Simulation summary

We ran DFT (PBEsol) on CeSi (space group Pnma) (-1.6% uniaxial strain along [010]) and found that its longest Ce–neighbour distance in the first coordination sphere is 3.178 Å and its mean strain normal to the load axis is 0.435 %.